Task: estimate the PBEsol ΔSCF on r2SCAN+rVV10 geometries result for a surface Ta atom (bonded to 5 N, and to F of the adsorbate; 0.5 Å below the adsorbate-free surface's top heavy atom; one of 2 alike) beside reacted NF3 (split into N (on Ta) and 3 × F (on Ta)) on TaN(100) (cubic, clean, distorted) (coverage 0.65 per nm²) (remark: its lab check passed, but had no case like this; the thin slab distorts; the surface is metastable, as it has a lower form; the slab is probably too thin, so it may be 0.4 eV off; its calibration, in a metal, may not carry over; other products may be lower).
Answer: Ta 4f7/2 XPS peak position on a Fermi-referenced binding-energy scale calibrated with one measured line 24.06 eV

Q: What does r2SCAN ΔSCF on r2SCAN+rVV10 geometries give for a surface Ta atom (bonded to 10 Ta; level with the surface's top heavy atom; one of 16 alike) of clean Ta(110)?
A: The Ta 4f7/2 XPS peak position on a Fermi-referenced binding-energy scale calibrated with one measured line is 21.91 eV, the ΔBE(Ta 4f7/2) vs. the substrate peak is 0.35 eV, the Ta 4f7/2 BE shift from the substrate line (initial-state part only) is 0.49 eV and the final-state term of ΔE<sub>B</sub>(Ta 4f7/2) relative to the substrate peak is -0.14 eV.